Compound  Method  Remark  Result
Zn₀.₀₆₂₅Cd₀.₈₁₂₅Mg₀.₁₂₅Te/Hg₀.₅₆₂₅Cd₀.₃₁₂₅Mg₀.₁₂₅Te heterojunction (substrate: CdTe(110))  HSE06 with spin–orbit coupling  -  conduction band lineup (Hg₀.₅₆₂₅Cd₀.₃₁₂₅Mg₀.₁₂₅Te measured from Zn₀.₀₆₂₅Cd₀.₈₁₂₅Mg₀.₁₂₅Te) -0.654 eV; valence band lineup (Zn₀.₀₆₂₅Cd₀.₈₁₂₅Mg₀.₁₂₅Te measured from Hg₀.₅₆₂₅Cd₀.₃₁₂₅Mg₀.₁₂₅Te) -0.271 eV; calculated energy gap of Zn₀.₀₆₂₅Cd₀.₈₁₂₅Mg₀.₁₂₅Te 1.432 eV; calculated energy gap of Hg₀.₅₆₂₅Cd₀.₃₁₂₅Mg₀.₁₂₅Te 0.507 eV
Ir/Cd₂SeTe(001) metal-semiconductor junction  r2SCAN with HSE06 band edges  this method failed a lab check: a barrier's change between two contacts on one III–V crystal; this method failed a lab check: a barrier's change between two nitrides or other such compounds on Si or Ge  Φ_Bn 0.10 eV; Φ_Bp 0.99 eV
Fm-3m PbTe(111) on P-3m1 Mg3Sb2(0001)  r2SCAN+rVV10  -  ideal work of separation (W_sep) 0.81 J/m2; shortest interatomic distance across the interface 2.74 angstrom; interfacial dipole 0.88 eV
fcc Ag(100) on top of brownmillerite Ba₂In₂O₅(100)  r2SCAN+rVV10 with HSE06 band edges  this method failed a lab check: a barrier's change between two metals on one substrate  Φ_Bn 1.18 eV; Φ_Bp 1.00 eV
Mo(110)/single-layer WSe₂ contact  r2SCAN+rVV10 with HSE06 band edges  this method failed a lab check: a barrier's change between two contacts, against spectra  Φ_Bn 0.736 eV; Φ_Bp 1.014 eV
crystalline HfAlN₂/amorphous ZrO₂ stack, with 2 O/nm² at the interface  r²SCAN  a learned potential made the glass  vacuum WF of the gate electrode with the dielectric removed 4.440 eV; work of adhesion W_ad for rigid separation 4.661 J/m2
R-3m Sb2Te3(0001) on Pm-3m K3AuO(110)  r2SCAN+rVV10  -  ideal work of separation (W_sep) 0.32 J/m2; shortest interatomic distance across the interface 3.38 angstrom; interfacial dipole 2.27 eV
fcc Al(100)/orthorhombic Ta₃N₅(023) interface  r2SCAN+rVV10  -  shortest interatomic distance across the interface 1.82 angstrom; interfacial dipole -0.32 eV
YB2 on β-Ga2O3(-201)  r²SCAN  -  specific interface energy γ_i -3.21 J/m2
Pnma Ca2Si(001) on P4/nmm LaSF(001)  r2SCAN+rVV10 with HSE06 band edges  -  valence band lineup (Ca₂Si measured from LaSF) 2.63 eV; conduction band lineup (Ca₂Si measured from LaSF) 0.96 eV
Au₃Cu/β-Ga₂O₃(100) metal-semiconductor junction  r2SCAN with HSE06 band edges  this method failed its lab check  Φ_Bn 0.55 eV; Φ_Bp 3.63 eV
MgRh/6H-SiC(0001̄) metal-semiconductor junction  r2SCAN with HSE06 band edges  this method failed its lab check  Φ_Bn 1.78 eV; Φ_Bp 1.13 eV
NiSi₂(110)/single-layer SnSe₂ contact  r2SCAN+rVV10 with HSE06 band edges  this method failed a lab check: a barrier's change between two contacts, against spectra  Φ_Bn 0.14 eV; Φ_Bp 1.295 eV
fcc Pt(111)/rhombohedral BaSnF₆(112̄0) interface  r2SCAN+rVV10  this method failed a lab check: work of separation  ideal work of separation (W_sep) 0.44 J/m2
amorphous Sc₀.₆Zr₀.₄O₁.₄₆N₀.₁₆ in contact with GaN  r²SCAN  a learned potential made the glass  insulator density 4.360 g/cm³; ε_∞ of the gate dielectric 4.604
NbSi₂/BP(110) metal-semiconductor junction  r2SCAN with HSE06 band edges  this method failed a lab check: a barrier's change between two contacts on one III–V crystal; this method failed a lab check: a barrier's change between two nitrides or other such compounds on Si or Ge  Φ_Bn 1.33 eV; Φ_Bp 0.62 eV
MgCu₂/Si(001) metal-semiconductor junction  r2SCAN with HSE06 band edges  this method failed its lab check  Φ_Bn 0.50 eV; Φ_Bp 0.62 eV
PdSi on Si(111), with segregated Y  r²SCAN  -  specific interface energy γ_i 0.35 J/m2
In0.0625Al0.9375As0.6875P0.3125/Ge on Ge(110)  HSE06 with spin–orbit coupling  -  valence band lineup (In₀.₀₆₂₅Al₀.₉₃₇₅As₀.₆₈₇₅P₀.₃₁₂₅ measured from Ge) -1.303 eV; calculated energy gap of In₀.₀₆₂₅Al₀.₉₃₇₅As₀.₆₈₇₅P₀.₃₁₂₅ 2.000 eV; calculated energy gap of Ge 0.716 eV
amorphous-SiO₂/mostly crystalline HfO₂ interface with an oxide layer of Ra at a dose of 3.6×10¹⁴ cations per cm²  r2SCAN with HSE06's opening  a learned potential made the glass; this method failed its lab check  calculated slab band gap 4.683 eV
YRh2 on AlSb(001)  r²SCAN  -  specific interface energy γ_i 0.25 J/m2
c-BN(110)/orthorhombic ScAlO₃(001) interface  r2SCAN+rVV10  -  ideal work of separation (W_sep) 1.79 J/m2; shortest interatomic distance across the interface 1.50 angstrom; interfacial dipole 1.35 eV
film of Al(111) on CoSi(001)  r2SCAN+rVV10  this method failed its lab check  separation work 2.76 J/m2; adhesion energy W_ad (capped at twice the metal's surface energy) 2.06 J/m2; contact angle 0 °
BaHf₀.₂₅Ge₀.₇₅O₃/YGa₀.₂₅Lu₀.₇₅O₃ heterojunction (substrate: BaHf₀.₂₅Ge₀.₇₅O₃(001))  a dielectric-dependent hybrid with spin–orbit coupling  -  valence band lineup (BaHf₀.₂₅Ge₀.₇₅O₃ measured from YGa₀.₂₅Lu₀.₇₅O₃) -0.451 eV; calculated energy gap of BaHf₀.₂₅Ge₀.₇₅O₃ 3.598 eV; calculated energy gap of YGa₀.₂₅Lu₀.₇₅O₃ 5.941 eV
monolayer SnO on TaN(100)  r2SCAN+rVV10 with HSE06 band edges  the sheet didn't stay whole; this method failed a lab check: a barrier's change between two contacts, against spectra  Φ_Bn 1.806 eV; Φ_Bp 2.182 eV
tetragonal Ba₂ZnN₂(001)/rock-salt KF(100) junction  r2SCAN+rVV10 with HSE06 band edges  -  valence band lineup (Ba₂ZnN₂ measured from KF) 6.75 eV; conduction band lineup (Ba₂ZnN₂ measured from KF) -0.47 eV
tetragonal TaP(001)/cubic Sc₄C₃(100) interface  r2SCAN+rVV10  -  shortest interatomic distance across the interface 1.93 angstrom
orthorhombic Si₂N₂O(110)/bcc W(100) interface  r2SCAN+rVV10  this method missed its lab check  high-frequency relative permittivity ε_∞ of the film normal to the interface 3.20
amorphous SnO₂ in contact with 4H-SiC  r2SCAN with hybrid band edges  a learned potential made the glass  valence band offset (barrier for holes) 2.063 eV
hexagonal BeO(101̄0)/monoclinic MnPS₃(001) interface  r2SCAN+rVV10  -  ideal work of separation (W_sep) 0.31 J/m2; shortest interatomic distance across the interface 3.06 angstrom; interfacial dipole 0.07 eV
InSe(0001) [P6̄m2]/tetragonal PbTiO₃(100) interface  r2SCAN+rVV10  -  ideal work of separation (W_sep) 0.34 J/m2; shortest interatomic distance across the interface 3.05 angstrom; interfacial dipole -0.06 eV
Fm-3m Ir(111) on P63/mmc GaS(0001)  r2SCAN+rVV10 with HSE06 band edges  this method failed a lab check: a barrier's change between two metals on one substrate  Φ_Bn 0.69 eV; Φ_Bp 1.59 eV